Compound	System	Method	Remark	Lower principal strain of the electrode to fit the film (positive if tensile) [%]	Higher principal strain of the electrode to fit the film (positive if tensile) [%]
wurtzite Zn₀.₆₇Mg₀.₃₃O(0001) capacitor with short-circuited Pd(111) electrodes	8 cation planes thick, ordered alloy with zigzag chains of the rarer cation, fcc Pd strained to fit the film, abrupt single-domain model	r²SCAN+rVV10	not checked against measurements	1.7	1.7